Computed values

With HSE06 hybrid DFT, we obtain for Cs3 Ho1 Se6 Tm2 [C2/m] (remark: 4f levels left out) a calculated energy band gap of 2.57 eV.
With HSE06 hybrid DFT, we obtain for C10H8CdCl2I2N2 [P21/c] a calculated energy band gap of 3.56 eV.
With HSE06 hybrid DFT, we obtain for O5 Rb5 Th1 [C2/m] a calculated energy band gap of 0.54 eV.
With HSE06 hybrid DFT, we obtain for C15H17F2NO [P-1] a calculated energy band gap of 4.62 eV.
Calculations on C7H5O2Cl [P-1] with HSE06 hybrid DFT yield a calculated energy band gap of 4.20 eV.
Calculations on P2 Te1 [C2/m] with HSE06 hybrid DFT yield a calculated energy band gap of 0.00 eV.
With r2SCAN meta-GGA, we obtain for O3 Pr1 Rb3 [Imma] (remark: 4f levels left out) a calculated energy band gap of 1.65 eV.
Calculations on PtCuAu14 [Amm2] with r2SCAN meta-GGA yield a calculated energy band gap of 0.00 eV.
With HSE06 hybrid DFT, we obtain for Mg2Nb2O7 [C2/m] a calculated energy band gap of 4.98 eV.
Calculations on Mn1 O6 Pd3 [Cmmm] with HSE06 hybrid DFT yield a calculated energy band gap of 0.94 eV.
Calculations on C20H25NO5 [P1] with HSE06 hybrid DFT yield a calculated energy band gap of 4.84 eV.
With HSE06 hybrid DFT, we obtain for S1 Sc2 [P63mc] a calculated energy band gap of 0.00 eV.
Calculations on As2 Hg1 Sn2 [R-3m] with HSE06 hybrid DFT yield a calculated energy band gap of 0.00 eV.
With HSE06 hybrid DFT, we obtain for Fe2RuSi [F-43m] a calculated energy band gap of 0.00 eV.
With r2SCAN+rVV10, we obtain for I8 Li1 Np2 [P-1] a calculated energy band gap of 0.07 eV.
With HSE06 hybrid DFT, we obtain for Tl3TaSe3S [R3m] a calculated energy band gap of 2.68 eV.